{"formula": "ZrSnSe3S", "case": "sheet", "xc": "PET-MAD-S 1.6 (machine-learned potential)", "energy of mixing from ZrSnS4 and ZrSnSe4 as such sheets [meV/atom]": -8.324}
{"formula": "ordered ZrSnSe2.5S1.5", "case": "freestanding sheet", "xc": "DFT-LDA", "remark": "doubtful: it includes the strain energy of another functional's geometry", "energy of mixing from ZrSnS4 and ZrSnSe4 as such sheets [meV/atom]": -4.152}